Computed values

a-InGaZnO₄ (6.9 OH/nm²), surface Ga atom (bonded to 4 O, and to N of the adsorbate; 2.6 Å below the adsorbate-free surface's top heavy atom) beside intact adsorbed N2H4, adsorption density 0.86 nm⁻² / PBEsol ΔSCF on r²SCAN+rVV10 geometries (remark: its lab check passed, but had no case like this; one small patch, and a learned potential made the glass; the surface is metastable, as it has a lower form; its calibration, in a metal, may not carry over) / gallium 2p3/2 ionisation energy referred to the adsorbate-free surface's vacuum level after calibration against a single measured line 1121.77 eV